formula	space group	functional	result
K$_3$GdF$_6$ (potassium gadolinium fluoride)	#14	DFT (LDA)	magnetization M 0.70 μB per atom
CsNbB$_2$O$_6$	#31	rev-vdW-DF2	calculated E$_g$ 3.23 eV